First-principles data

formula, symmetry, method, remark, enthalpy of mixing ΔH_mix from the P3m1 end members Bi6Te5Se and Sb6Te5Se [meV/atom]
Bi5SbTe5Se, P3m1, SevenNet-l3i5 (machine-learned potential), doubtful: it includes the strain energy of another functional's geometry, 5.426